Computed values

TaS2, 2D sheet | DFT-PBEsol | work function 6.03 eV